1. zirconium arsenide ZrAs2 (Pnma), applied [100]–[010] shear of +6.75%: r2SCAN meta-GGA mean NN distance 2.653 Å, shortest Zr–X distance (X in the first shell) 2.732 Å, distance from Zr to its farthest first-shell neighbor 2.980 Å
2. Sn5Ge3O8 (Imm2), +2.25% biaxial strain in the (001) plane, other dimensions held: r2SCAN+rVV10 mean NN distance 2.132 Å, shortest Ge–X distance (X in the first shell) 2.084 Å, distance from Ge to its farthest first-shell neighbor 2.085 Å
3. GeSe, 2D sheet, +3% equibiaxial in-plane strain: DFT (PBE) mean NN distance 2.530 Å, thickness d from the bottommost to the topmost atom 2.541 Å, shortest Se–X distance (X in the first shell) 2.530 Å, distance from Se to its farthest first-shell neighbor 2.687 Å
4. FeCoPdRu (Pmmm), on the lattice of FeCoPdNi: DFT (PBEsol) mean NN distance 2.525 Å, average Ru-site bond length (12 nearest neighbors) 2.554 Å
5. SrCdBiF (P4/nmm), on the lattice of SrCdSbF: DFT (PBEsol) mean NN distance 2.732 Å, average Bi-site bond length (4 nearest neighbors) 2.941 Å
6. GeSbScTe4 (R3m), +1.6% (0001) biaxial strain, out-of-plane dimension fixed: rev-vdW-DF2 mean NN distance 2.932 Å, shortest Te–X distance (X in the first shell) 2.856 Å, distance from Te to its farthest first-shell neighbor 3.316 Å
7. titanium bismuth aluminum oxide TiBi2AlO6 (R3), applied [11-20]–[0001] shear of +2.25%: DFT (PBEsol) mean NN distance 2.002 Å, shortest Bi–X distance (X in the first shell) 2.344 Å, distance from Bi to its farthest first-shell neighbor 2.512 Å
8. InAlO3 (R3c), +4.5% biaxial strain in the (11-20) plane, other dimensions held: DFT (PBEsol) mean NN distance 1.973 Å, shortest O–X distance (X in the first shell) 1.913 Å, distance from O to its farthest first-shell neighbor 2.311 Å
9. cobalt nickel silicide Co2Ni3Si10 (I4/mmm), -4.5% (001) biaxial strain, out-of-plane dimension fixed: DFT (PBEsol) mean NN distance 2.225 Å, shortest Co–X distance (X in the first shell) 2.206 Å, distance from Co to its farthest first-shell neighbor 2.254 Å
10. W4GaAlC2 (P-6m2), +1% uniaxial strain along [0001], other dimensions held: DFT (PBEsol) mean NN distance 2.283 Å, shortest W–X distance (X in the first shell) 2.119 Å, distance from W to its farthest first-shell neighbor 2.119 Å
11. yttrium aluminum nitride YAl3N4 (R-3m), using the YSc3N4 cell parameters: DFT (PBE) mean NN distance 2.283 Å, average Al-site bond length (6 nearest neighbors) 2.266 Å
12. C54 TiSi2 (Fddd), +2.4% uniaxial strain along [100], other dimensions held: DFT-LDA mean NN distance 2.523 Å, shortest Si–X distance (X in the first shell) 2.519 Å, distance from Si to its farthest first-shell neighbor 2.793 Å
13. Ca2ZrTiO6 (P4/mmm), on the lattice of Sr2ZrTiO6: DFT (PBE) mean NN distance 2.166 Å, average Ca-site bond length (12 nearest neighbors) 2.872 Å
14. NbWSe3S, sheet, +0.8% biaxial strain in its plane: DFT (PBEsol) mean NN distance 2.484 Å, thickness d from the bottommost to the topmost atom 3.378 Å, shortest S–X distance (X in the first shell) 2.408 Å, distance from S to its farthest first-shell neighbor 2.456 Å
15. Pt-Cu-Ga compound PtCuGa (F-43m), using the PtCuAl cell parameters: DFT (PBEsol) mean NN distance 2.461 Å, average Ga-site bond length (4 nearest neighbors) 2.461 Å
16. yttrium aluminum nitride YAlN2 (P3m1), using the YScN2 cell parameters: DFT (PBEsol) mean NN distance 2.306 Å, average Al-site bond length (6 nearest neighbors) 2.252 Å
17. SSeW (P-6m2), using the ReSSe cell parameters: r2SCAN+D3(BJ) mean NN distance 2.476 Å, average W-site bond length (6 nearest neighbors) 2.476 Å
18. 2H-Te2W, +2.4% (0001) biaxial strain, out-of-plane dimension fixed: rev-vdW-DF2 mean NN distance 2.753 Å, shortest Te–X distance (X in the first shell) 2.753 Å, distance from Te to its farthest first-shell neighbor 2.753 Å
19. FePS4, sheet, on the lattice of NiPS4: DFT-LDA mean NN distance 2.081 Å, thickness d from the bottommost to the topmost atom 3.304 Å, average Fe-site bond length (6 nearest neighbors) 2.261 Å
20. Ni-Ta compound NiTa2 (Fm-3m), under uniaxial strain of +1.6% in the [001] direction, other dimensions fixed: DFT (PBEsol) mean NN distance 2.562 Å, shortest Ta–X distance (X in the first shell) 2.562 Å, distance from Ta to its farthest first-shell neighbor 2.562 Å
21. CdTe5 (Pmna), +1% uniaxial strain along [010], other dimensions held: PBE+D3(BJ) mean NN distance 3.018 Å, shortest Cd–X distance (X in the first shell) 3.085 Å, distance from Cd to its farthest first-shell neighbor 3.089 Å
22. zinc gallium aluminum oxide ZnGaAlO4 (Imma), +1% (001) biaxial strain, out-of-plane dimension fixed: DFT (PBEsol) mean NN distance 1.948 Å, shortest Ga–X distance (X in the first shell) 1.996 Å, distance from Ga to its farthest first-shell neighbor 2.006 Å
23. Cs4InVP4 (I222), +6.75% shear strain between [010] and [100]: DFT (PBE) mean NN distance 2.791 Å, shortest P–X distance (X in the first shell) 2.314 Å, distance from P to its farthest first-shell neighbor 2.610 Å
24. CrNbCN (R3m), on the lattice of TiNbCN: DFT (PBE) mean NN distance 2.110 Å, average Cr-site bond length (6 nearest neighbors) 2.173 Å